Computed values

formula  space group  system  functional  remark  only stable charge state [e]
3R-MoS2  R3m  Se(S) center, at the 3a Wyckoff position with 3 Mo nearest neighbours, average distance 2.40 Å  r²SCAN+rVV10 with HSE06 band edges  -  0.00
2H-WSe2  -  Pt(i) center  HSE06  a lower state may be missing; a further charge may be stable; this method missed its lab check  0.00
rhombohedral GeTe  -  Ni(Ge) center  DD-RSH-CAM  this method missed its lab check  0.00
zinc-blende GeSi  F-43m  Pb on Si's site  r²SCAN with HSE06 band edges  -  0.00
diamond-cubic Ge  Fd-3m  Pd(i) center  r²SCAN with HSE06 band edges  a lower state may be missing; a further charge may be stable; this method missed its lab check  0.00
wurtzite CdSe  -  S(Se) center  r²SCAN+rVV10 with HSE06 band edges  -  0.00
In3AlAs4  P-43m  interstitial O, an ordered alloy  r²SCAN+rVV10 with HSE06 band edges  a lower state may be missing  0.00
wurtzite InN  P63mc  Ga on In's site  DD-RSH-CAM  this method missed its lab check  0.00
Si2ON2  Cmc21  interstitial Na  DD-RSH-CAM  a lower state may be missing; the carriers may be the host's own; a further charge may be stable; this method missed its lab check  1
SnZn2O4  P4_122  Hf(Sn) center  r²SCAN with HSE06 band edges  -  0.00
ordered Ge0.25Si0.75  P-4m2  Pb(Ge) center, chemically ordered alloy  r²SCAN with HSE06 band edges  this method missed its lab check  0.00
wurtzite AlN  P6_3mc  Ga(Al) center  DD-RSH-CAM  -  0.00
cubic InP  F-43m  N(P) center  r²SCAN+rVV10 with HSE06 band edges  -  0.00
CuAu-ordered Ga0.5Al0.5As  -  Y(Al) center, chemically ordered alloy  r²SCAN with HSE06 band edges  -  0.00
alpha-SnO  P4/nmm  Mn on Sn's site  DD-RSH-CAM  this method missed its lab check  0.00
Si2CN4  Aea2  Ge(Si) center  r²SCAN with HSE06 band edges  a further charge may be stable  0.00
Mg3CdTe4  P-43m  Mn on Cd's site, an ordered alloy  r²SCAN+rVV10 with HSE06 band edges  this method missed its lab check  0.00
polar orthorhombic HfO2  Pca2_1  Br(O) center, Wyckoff 4a site, coordinated by 3 Hf and 1 O, mean neighbour distance 2.21 Å  r²SCAN with HSE06 band edges  the carriers may be the host's own; a further charge may be stable; this method missed its lab check  1
TiZrPb2O6  R3m  Hf(Ti) center  HSE06  -  0.00
cubic AlAs  -  In(Al) center  HSE06  -  0.00
zinc-blende AlP  F-43m  N(P) center  r²SCAN with HSE06 band edges  -  0.00
GaInZnO4  R3m  Y(Ga) center  HSE06  a further charge may be stable  0.00
cubic InAs  F-43m  Sc(In) center  r²SCAN+rVV10 with HSE06 band edges  this method missed its lab check  0.00
In4AsP3  P-43m  interstitial O, an ordered alloy  r²SCAN+rVV10 with HSE06 band edges  a lower state may be missing  0.00
rhombohedral Sb2Te3  -  P(Sb) center  r²SCAN+rVV10 with HSE06 band edges  this method missed its lab check  0.00
α-TeO2  P41212  interstitial Li  DD-RSH-CAM  the carriers may be the host's own; a lower state may be missing; a further charge may be stable; this method missed its lab check  1
zinc-blende GaAs  -  Er(Ga) center  r²SCAN with HSE06 band edges  -  0.00
2H-WS2  P6_3/mmc  Pd(i) center  r²SCAN+rVV10 with HSE06 band edges  a lower state may be missing; a further charge may be stable  0.00
wurtzite ZnO  P63mc  Be on Zn's site  HSE06  -  0.00
alpha-As2Te3  C2/m  In(As) center, Wyckoff position 4i, 6-fold coordinated by Te, average bond length 2.87 Å  HSE06  a further charge may be stable; this method missed its lab check  0.00
ceria (CeO2)  Fm-3m  Cl(O) center  r²SCAN with HSE06 band edges  a further charge may be stable; this method missed its lab check  1
zinc-blende CdS  F-43m  Ni on Cd's site  DD-RSH-CAM  this method missed its lab check  0.00